Computed values

compound & case & functional & remark & calculated desorption energy [eV] \\
\hline
otherwise uncovered (110) surface of GaAs & reaction Al(CH3)2* → AlCH3* + CH3(g) (desorption of a radical) at a surface As atom, 1.35 nm² cell & r2SCAN+rVV10 & not checked against measurements & 2.96 \\